Compound	System	Method	Remark	net growth per cycle of molybdenum at a deposition temperature of 300 °C [atoms/nm²]	net growth per cycle of molybdenum at a deposition temperature of 400 °C [atoms/nm²]
thermal ALD of Mo on Mo(110) from MoOF4, then H2	doses: 10 Pa for 2 s then 100 Pa for 10 s, with 5 s purges	a mean-field microkinetic model on rev-vdW-DF2 (worse than guessing on published processes)	this model missed its lab check; saturation is unsure, as dense layers rebuild the surface; by-products leave only because the model's crowding weakens their binding; self-limited growth	0.17	0.92